Computed values

Calculations on Pt3Sn2Sb (Cmcm) with r2SCAN meta-GGA yield an interband imaginary permittivity ε″ at 0.5 eV of 78, an interband imaginary permittivity ε″ at 0.75 eV of 35, an interband imaginary permittivity ε″ at 1 eV of 25, an interband imaginary permittivity ε″ at 1.25 eV of 24, an interband imaginary permittivity ε″ at 1.5 eV of 21 and an interband imaginary permittivity ε″ at 2 eV of 15.
With r2SCAN meta-GGA, we obtain for LaHf2Rh2 (I4/mmm) an atomic volume of 22 Å³/atom.
Calculations on RbNaZnBr4 (P2_1/m) with r²SCAN+rVV10 yield an average Bader volume per Rb atom of 28.9 Å3, an average Bader volume per Na atom of 10.4 Å3, an average Bader volume per Zn atom of 13.2 Å3 and an average Bader volume per Br atom of 40.8 Å3.
Calculations on Ba2LaZn2TaO8 (P4/mmm) with HSE06 hybrid DFT yield a calculated direct gap E_g^dir of 2.92 eV, a calculated energy gap including spin-orbit interaction of 1.27 eV and a calculated minimum direct band gap with spin-orbit coupling of 2.86 eV.
Calculations on YGa3Br6 (P21/c) with r²SCAN+rVV10 yield an average Y Bader charge of 2.08 e, an average Ga Bader charge of 0.69 e and an average Br Bader charge of -0.69 e.
With r²SCAN shifted to the HSE06 gap, we obtain for LiP4N7 (Pmn2_1) a refractive index n_a at 589 nm of 1.97, a refractive index at 589 nm for light polarized along b of 1.93 and a RI at 589 nm (along c) of 1.95.
Calculations on Ce3Co11B4 (P6/mmm) with r2SCAN meta-GGA yield a minimum Co–B interatomic distance of 2.03 Å, a nearest-neighbour Co–Co distance of 2.44 Å and a minimum Ce–Co interatomic distance of 2.86 Å.
With r2SCAN meta-GGA, we obtain for YSc3C2Te2 (P3m1) a per-atom electron population of the occupied Y(4d) states of 2.0, a per-atom electron population of the occupied Sc(3d) states of 1.7, a per-atom electron population of the occupied C(2p) states of 3.5, an occupied C 2p band centre relative to E_F of -1.96 eV, a per-atom electron population of the occupied Te(5s) states of 1.7 and an occupied Te 5s band centre relative to E_F of -11.71 eV.
Calculations on BaAuGa11 (C2/m) with r2SCAN meta-GGA yield a formation enthalpy of -0.1 eV/atom.
With r2SCAN meta-GGA, we obtain for Ag3NbCl2F6 (C2/m) a formation enthalpy of -2.1 eV/atom.
With r2SCAN meta-GGA, we obtain for MgV4Se8 (C2/m) an average Bader volume per Mg atom of 6.0 Å3, an average Bader volume per V atom of 10.1 Å3 and an average Bader volume per Se atom of 28.6 Å3.
With r²SCAN+rVV10, we obtain for Ge5AsTe4 (I4/mmm) a resistivity–mean free path product along the worst axis of 62.2 ×10⁻¹⁶ Ω m².
With r2SCAN meta-GGA, we obtain for Mn3Ni7Ge2 (I4/mmm) a magnetic moment at the Ge site of -0.04 Bohr magnetons.
Calculations on MgPd6Au8 (R-3) with r2SCAN meta-GGA yield an avg. Im ε_inter for λ from 800 to 2500 nm of 32.
With r2SCAN meta-GGA, we obtain for LaY3Pt2 (Pmc2_1) an average La Bader charge of 1.18 e, an average Y Bader charge of 1.49 e and an average Pt Bader charge of -2.82 e.
Calculations on Cu6MgOF11 (P1) with r2SCAN meta-GGA yield an atomic volume of 12 Å³/atom.